DFT results

Task: estimate the HSE06 result for Mg on Al's site next to N on O's site in rhombohedral LaAlO3 (space group R-3c) (in its lowest form at each charge) (remark: rough, as the host's stress is far from linear; not checked against measurements).
Answer: pressure coefficient of ε(+4/+3) − EV -23 meV/GPa and ∂(E_CBM − ε(+4/+3))/∂P 13 meV/GPa